Calculated properties

r²SCAN+rVV10 predicts that the reaction In-O + HBr → In-Br + H-O of one molecule with one In-O bond in In2O3 in the amorphous state (at a 2.24 Å In–O bond taken as representative, attacked In coordinated to 6 O, leaving O to 4 In at angles of 90°, 110° and 167° to the bond, before the molecule approaches) (remark: a learned potential made the glass) has a partial charge of the attacked indium from Bader analysis of 1.90 e and a net Bader charge on the departing O of -1.32 e.